DFT results

At the rVV10 level, HfW$_3$Se$_7$Te (P3m1, No. 156) (remark: without LO-TO splitting) shows a highest zone-center phonon frequency of 274 cm-1.
According to rVV10, HfPtSe$_3$Te (P3m1, No. 156) (+1.5% biaxial strain in the (0001) plane) has a lowest optical phonon at the zone centre (negative if imaginary) of 23.37 cm⁻¹.
According to HSE06, InSbGeTe$_4$ (R3m, No. 160) (-2% biaxial strain in the (0001) plane) has a calculated band gap of 0.3 eV.
At the r2SCAN+SOC level, Nb$_2$WRuC$_4$ (P3m1, No. 156) shows a density of states within about 0.2 eV of the Fermi level of 0.416 states/eV per atom.
At the HSE06 level, CoNi$_2$Ge$_3$ (P4/mmm, No. 123) shows a volume of 13 Å³/atom.
At the r2SCAN+rVV10 level, Pb$_5$S$_4$Te (R$\bar{3}$m, No. 166) shows a volume of 28 Å³/atom.
According to PBEsol, Sc$_4$GaN$_5$ (I4/m, No. 87) has a calculated band gap of 0.5 eV.
According to r²SCAN, La$_2$S$_2$Se (Immm, No. 71) has a transverse speed of sound in a polycrystal of 1.971 km/s and an elastic Debye temperature of 205.1 K.
At the PET-OMAD-S (machine-learned potential) level, Sn$_2$Si$_3$ (Imm2, No. 44) (at 6 GPa) (remark: without LO-TO splitting) shows a highest zone-center phonon frequency of 493 cm-1.
According to HSE06, In$_4$AuSb$_2$As$_3$ (Imm2, No. 44) has a formation energy of -0.1 eV/atom.
At the r²SCAN level, SrSc$_2$HfO$_6$ (R$\bar{3}$, No. 148) shows a density of 4.970 g/cm³, a mean distance to the nearest neighbour of 2.110 Å, a lattice constant a of 5.460 Å, a lattice constant c of 17.55 Å and a mean distance from the Sr site to its 6 nearest neighbours of 2.553 Å.
At the r²SCAN level, Hf$_2$Sn$_2$Te$_5$S$_3$ (P1, No. 1) (remark: doubtful: it includes the strain energy of another functional's geometry) shows a formation energy of -0.7 eV/atom.